Simulation summary

With r2SCAN+rVV10, we obtain for an O vacancy near the interface of orthorhombic HfO2(100) on amorphous SiO2 (5.0 Å into the amorphous SiO2 from interface 1, total charge 0, reaction: Si-Si + a free H atom → Si• + H-Si, or a bridge of H) (remark: one path at one site in one model; an end point may not be fully relaxed; may include a change elsewhere in the stack; not checked against measurements) a reverse activation energy of 1.45 eV.
Calculations on the ligand transfer O* + CCl4 → O-CCl3* + Cl*, which hands Cl to a top Al atom (originally bonded to 3 O) on clean (0001)-oriented α-Al2O3 slab (1.37 nm² cell) with RPBE//r2SCAN+rVV10 (remark: not checked against measurements; other bonds change too; the saddle may be that of another motion) yield a reverse activation energy of 3.29 eV.
With hybrid DFT (HSE06), we obtain for a near-interface Ga-O bond (regular, non-defective) in SiO2 on polar-face GaN (0.0 Å into the GaN from interface 1, the Ga face, (0001), of GaN against SiO2, total charge 0, reaction: Ga-O + H2O → Ga-OH + H-O) (remark: one path at one site in one model; the end is hardly a minimum; not checked against measurements) a reverse activation energy of 0.00 eV and an E_FS − E_IS of 0.13 eV.
With HSE06-D3(BJ)//r2SCAN+rVV10, we obtain for the reaction O-La(iPrCp)2* + O3 → O-La(iPrCp)(iPrCpO3)* (oxidant's insertion; following O-H* + La(iPrCp)3 → O-La(iPrCp)2* + iPrCpH; the grafted La is bonded to two O and two OH of the surface) on SiO2(101) surface (α-cristobalite) bearing 4.9 OH/nm² as single silanols (1.63 nm² cell) (remark: not checked against measurements; a barrierless path may exist; a higher saddle may lie on the way; its electronic state is in doubt; one determinant describes ozone poorly; other bonds change too; the reference surface relaxed to a lower form) a reverse activation energy of 2.95 eV.
Calculations on the ligand transfer F* + HBr → Br* + HF, which hands Br to a top Hf atom (originally bonded to 5 F and 3 O) on F-terminated m-HfO2(-111) (18.3 F nm⁻²) (1.31 nm² cell) with HSE06-D3(BJ)//r2SCAN+rVV10 (remark: r2SCAN+rVV10 missed its lab check on barriers; a higher saddle may lie on the way; a lower path may exist; a surface atom is also pulled from its site; other bonds change too; the saddle covers only part of the step; the starting site has a lower form; the surface is metastable, as it has a lower form) yield a reverse barrier height referenced to the adsorbed products of 0.59 eV.
Calculations on the reaction Hf(NMe2)4 → Hf(NMe2)3* + NMe2* (dissociative adsorption) on clean wurtzite ZnO(10-10) surface (1.34 nm² cell) with RPBE//r2SCAN+rVV10 (remark: r2SCAN+rVV10 missed its lab check on barriers; a higher saddle may lie on the way; crowded by its periodic images; the saddle covers only a later part of the step; the saddle covers only part of the step) yield a reverse activation energy of 0.23 eV.
Calculations on Si dangling bond with mixed Ge/O/Si backbonding near the interface of a HfO2/SiO2 stack on Si0.75Ge0.25(001) pseudomorphic to Si (0.6 Å into the Si0.75Ge0.25 from interface 1, the upper (001) face of Si0.75Ge0.25 against SiO2, total charge 0, reaction: Si• + H2O → Si-OH + H) with RPBE (remark: one path at one site in one model; the released atom ends up bonded, not free; an end point may not be fully relaxed; the products have a lower arrangement; not checked against measurements) yield a reverse activation energy of 0.54 eV.
Calculations on the reaction BH3(g) + H* → BH2* + H2(g) (exchange with a surface group; the two bonds swap partners) at a surface Si atom at a step's edge on H-terminated Si(001)-(2×1) with nonrebonded SB steps (4.73 nm² cell) with rev-vdW-DF2//r2SCAN+rVV10 (remark: not checked against measurements; a higher saddle may lie on the way; the saddle covers only a later part of the step; the saddle covers only part of the step) yield an E_b,rev referenced to the adsorbed products of 0.19 eV.
Calculations on near-interface trivalent silicon (two Si back bonds, one O back bond), Al2O3 on Si(001) (0.6 Å into the Si from interface 1, the upper (001) face of Si against Al2O3, total charge +1, reaction: Si-H → bare Si + H in a nearby bond) with DFT (r2SCAN) (remark: one path at one site in one model; the same calculation in HSE06 missed its lab check) yield a reverse activation energy of 0.73 eV.
With HSE06-D3(BJ)//r2SCAN+rVV10, we obtain for the etch step PF3(g) → F (on 3 Sr and 1 Ti) + PF2 (on 1 O and 2 Sr), with the surface's Ti-O, Sr-O and Sr-O parted (PF3 breaking its P-F bond) on bare tetragonal SrTiO3(001), SrO-ended (1.21 nm² cell) (remark: not checked against measurements; the path starts from an adduct; the saddle covers only a later part of the step; the saddle covers only part of the step; the saddle may be that of another motion) a reverse activation energy of 0.27 eV.
Calculations on the reaction BCl2* + H* → BCl* + HCl(g) (elimination from an adsorbed fragment; the group's Cl leaves with the other site's H, and its B atom bonds to that site) at the two atoms of one dimer (Ge-BCl2 and Ge-H) on otherwise hydrogen-covered germanium (001)-(2×1) surface (2.56 nm² cell) with r2SCAN+rVV10 (remark: not checked against measurements; other bonds change too) yield an E_b,rev referenced to the adsorbed products of 0.32 eV.
With r2SCAN+rVV10, we obtain for the etch step (*Ge)SiH3 + *Ge-H → *Ge + *Ge + SiH4(g) (SiH4 leaving, with a neighbour's H; once the site has reacted with 2 H2) on Si0.5Ge0.5(100)(2×1) with two H per dimer (one on each atom) (at the Si that starts bonded to H at 1.48, H at 1.48, H at 1.49 and Ge at 2.39 Å, whose 2.39 Å bond breaks, 1.22 nm² cell) (remark: this method missed its lab check on barriers; may include the relief of strain in an etched pit; one random arrangement of the alloy) a reverse activation barrier with respect to the adsorbed final state of 0.69 eV.
With RPBE//r2SCAN+rVV10, we obtain for the etch step (*N)3SiF + HF(g) → (*N)2SiF2 + *NH (HF breaking the Si-N back bond, with a neighbouring group of the surface as the proton's relay) on amorphous Si3N4 surface terminated with 4.3 NH2 and 4.3 NH per nm² (at the Si that starts bonded to F at 1.61, N at 1.74, N at 1.74 and N at 1.75 Å, whose 1.74 Å bond breaks, 1.16 nm² cell) (remark: r2SCAN+rVV10 missed its lab check on barriers; a higher saddle may lie on the way; its edge-sharing tetrahedra may be unusually reactive; one patch of a glass that a learned potential made; one site of one small amorphous model; the saddle covers only a later part of the step; the saddle covers only part of the step; the surface is metastable, as it has a lower form) a reverse activation energy of 2.17 eV.
With HISS, we obtain for an O vacancy near the interface of orthorhombic Hf0.5Zr0.5O2(100) on amorphous Al2O3 (0.1 Å into the orthorhombic Hf0.5Zr0.5O2 from interface 2, total charge +1, reaction: H in the O vacancy → the vacancy + H on a nearby anion) (remark: one path at one site in one model; the products have a lower arrangement; not checked against measurements) a reverse activation energy of 0.66 eV.
Calculations on near-interface trivalent silicon (two Si back bonds, one O back bond), HfSiO4 on Si(001) (0.7 Å into the Si from interface 1, the upper (001) face of Si against HfSiO4, total charge 0, reaction: Si-H → H in one of that atom's back bonds) with HISS (remark: one path at one site in one model; the end is hardly a minimum; the same calculation in HSE06 missed its lab check) yield a reverse activation energy of 0.05 eV and an E_FS − E_IS of 2.19 eV.
Calculations on a threefold-coordinated Si atom with one dangling bond and three O neighbours, near the interface between SiO2 and Si0.5Ge0.5(001) strained to the Si lattice (3.6 Å into the amorphous SiO2 from interface 2, total charge 0, reaction: Si-H + H′2 → Si-H′ + HH′) with r2SCAN+rVV10 (remark: one path at one site in one model; an end point may not be fully relaxed; the path dips below its end; the same calculation in HSE06 missed its lab check) yield a reverse activation energy of 2.55 eV and an E_FS − E_IS of -0.21 eV.
With rev-vdW-DF2//r2SCAN+rVV10, we obtain for the etch step *InF + F2(g) → *InF-F + F (on 1 P), where F is shared with In (F2 splitting its F-F bond; once the site has reacted with 1 F2) on bare (110) facet of InP (1.47 nm² cell) (remark: not checked against measurements; a barrierless path may exist; a higher saddle may lie on the way; a lower path may exist; the saddle covers only a later part of the step; the saddle covers only part of the step) a reverse activation energy of 0.08 eV.
Calculations on a Si dangling bond (backed by three Si) near the interface of HfO2 on Si(001) (0.7 Å into the Si from interface 2, the lower (001) face of Si against HfO2, total charge 0, reaction: Si• + H2S → Si-SH + H) with r2SCAN+rVV10 (remark: one path at one site in one model; a route with other bond changes is lower; the released atom ends up bonded, not free; not checked against measurements) yield a reverse activation energy of 0.97 eV.
Calculations on a near-interface Si-O bond (regular, non-defective) in SiO2 on polar-face Al0.25Ga0.75N (1.4 Å into the amorphous SiO2 from interface 2, the N face, (000-1), of Al0.25Ga0.75N against SiO2, total charge 0, reaction: Si-O + H2 → Si-H + H-O) with r2SCAN+rVV10 (remark: one path at one site in one model; the bonds that change differ from those named; the products have a lower arrangement; not checked against measurements) yield a reverse activation energy of 1.12 eV.
Calculations on the etch step *In + *OH + HCl(g) → *In-Cl + H2O(g) (HCl turning OH into H2O, with its Cl going to In; once the site has reacted with 1 HCl) on clean amorphous InGaZnO4 surface (1.16 nm² cell) with HSE06-D3(BJ)//r2SCAN+rVV10 (remark: not checked against measurements; one patch of a glass that a learned potential made; other bonds change too; the path doesn't form the gaseous product; the reference surface relaxed to a lower form) yield a reverse barrier height referenced to the adsorbed products of 1.27 eV.
With rev-vdW-DF2//r2SCAN+rVV10, we obtain for the reaction O-In(acac)2* + H2O → O-In(OH)(acac)* + Hacac (co-reactant's ligand exchange; following O-H* + In(acac)3 → O-In(acac)2* + Hacac; the grafted In is bonded to one O and one OH of the surface) on hydroxylated rutile SnO2(110) with terminal OH at 4.7 nm⁻² and bridging OH at 4.7 nm⁻² (1.29 nm² cell) (remark: r2SCAN+rVV10 missed its lab check on barriers; a higher saddle may lie on the way; other bonds change too; sensitive to the slab's thickness) an E_b,rev referenced to the adsorbed products of 0.54 eV and an overall reaction barrier, maximum energy rise from any state to a subsequent state, including product desorption of 1.15 eV.
With DFT (r2SCAN), we obtain for an N vacancy near the Si3N4/Al0.25Ga0.75N interface, polar faces of Al0.25Ga0.75N (5.8 Å into the Al0.25Ga0.75N from interface 2, the N face, (000-1), of Al0.25Ga0.75N against Si3N4, total charge +2, reaction: H in the N vacancy → the vacancy + H on a nearby anion) (remark: one path at one site in one model; the products have a lower arrangement; not checked against measurements) a reverse activation energy of 0.64 eV and an E_FS − E_IS of 1.52 eV.
With RPBE//r2SCAN+rVV10, we obtain for the reaction BH3(g) → BH2* + H* (dissociative adsorption) at the two atoms of one dimer (bare Si and bare Si) on clean Si(001)-2×1, with one P atom just under the site (2.36 nm² cell) (remark: r2SCAN+rVV10 missed its lab check on barriers; a higher saddle may lie on the way; the saddle covers only a later part of the step; the saddle covers only part of the step) a reverse activation energy of 0.09 eV.
Calculations on the •C≡Si3 defect near the interface of SiO2 on polar-face 4H-SiC in model 3 (0.8 Å into the 4H-SiC from interface 2, the C face, (000-1), of 4H-SiC against SiO2, total charge +1, reaction: C-H + H in a bond of the channel → bare C + H2) with DFT (r2SCAN) (remark: one path at one site in one model; the bonds that change differ from those named; the climb out of an intermediate well exceeds this barrier; more than one step, with one saddle converged; a lower spin state wasn't relaxed; the same calculation in HSE06 missed its lab check) yield a reverse activation energy of 0.47 eV.
With r2SCAN+rVV10, we obtain for the etch step *GaCl2 + Cl2(g) → *GaCl2-Cl + Cl (on 1 As), where Cl is shared with Ga (Cl2 splitting its Cl-Cl bond; once the site has reacted with 2 Cl2) on unpassivated GaAs(110) surface (1.35 nm² cell) (remark: not checked against measurements; a barrierless path may exist; a higher saddle may lie on the way; a lower path may exist; the molecule first splits at other atoms; the saddle covers only a later part of the step; the saddle covers only part of the step) a reverse activation energy of 0.15 eV.
Calculations on the etch step *Ga + *OH + HBr(g) → *Ga-Br + H2O(g) (HBr turning OH into H2O) on hydroxylated β-Ga2O3(010), with 5.8 terminal OH and 5.8 bridging OH per nm² (1.37 nm² cell) with RPBE//r2SCAN+rVV10 (remark: not checked against measurements; a barrierless path may exist; a higher saddle may lie on the way; the saddle covers only a later part of the step; the saddle covers only part of the step) yield a reverse activation barrier with respect to the adsorbed final state of 0.27 eV.
With RPBE, we obtain for a Ge dangling bond back-bonded to three Ge atoms near the GeO2/Ge(001) interface (0.9 Å into the Ge from interface 1, total charge 0, reaction: Ge-Cl + H2O → Ge-OH + HCl) (remark: one path at one site in one model; the products have a lower arrangement; not checked against measurements) a reverse activation energy of 0.26 eV and an E_FS − E_IS of 0.57 eV.
Calculations on a Ga dangling bond with two As and one O back-bond near the Al2O3/cation-terminated In0.5Ga0.5As(001) interface (0.5 Å into the In0.5Ga0.5As from interface 1, the upper cation-terminated (001) face of In0.5Ga0.5As against Al2O3, total charge 0, reaction: among the atoms of Ga• + HCl, a step that breaks As-In, In-O, O-Al and Cl-H and forms In-O, In-Cl, Ga-H and Al-O) with hybrid DFT (HSE06) (remark: one path at one site in one model; a more direct path may be much lower; not checked against measurements) yield a reverse activation energy of 0.75 eV.
Calculations on an O vacancy in the near-interface region of SiO2 on strained Si0.75Ge0.25(001) (matched to Si) (5.7 Å into the amorphous SiO2 from interface 1, total charge 0, reaction: Si-Si + HF → Si-F + H-Si) with DFT (r2SCAN) (remark: one path at one site in one model; not checked against measurements) yield a reverse activation energy of 3.76 eV.
Calculations on the reaction Mg(C5H5)2(g) + NH2* → NH(MgC5H5)* + C5H6(g) (exchange with a surface group; the two bonds swap partners) at a surface Ga atom on otherwise clean Al0.25Ga0.75N(10-10) surface (a neighbouring N bears H, 1.29 nm² cell) with RPBE//r2SCAN+rVV10 (remark: not checked against measurements; a higher saddle may lie on the way; crowded by its periodic images; one random arrangement of the alloy; the saddle covers only a later part of the step; the saddle covers only part of the step) yield an E_b,rev referenced to the adsorbed products of 0.87 eV.
Calculations on the etch step *SbH2 + *SbH → *Sb + SbH3(g) (SbH3 forming from SbH2 and a neighbouring SbH; once the site has reacted with 3 HCl) on unpassivated GaSb(110) surface (1.58 nm² cell) with HSE06-D3(BJ)//r2SCAN+rVV10 (remark: not checked against measurements; other bonds change too; the initial surface may have a lower form; the path doesn't form the gaseous product) yield a reverse activation barrier with respect to the adsorbed final state of 0.41 eV.
Calculations on the etch step *ZrF3 + HF(g) → *ZrF3-F + H (on 1 F) (HF splitting its H-F bond; once the site has reacted with 3 HF) on clean m-ZrO2 (001) surface (1.07 nm² cell) with rev-vdW-DF2//r2SCAN+rVV10 (remark: not checked against measurements; other bonds change too; the product isn't quite the equation's; the surface is metastable, as it has a lower form) yield a reverse activation energy of 0.42 eV.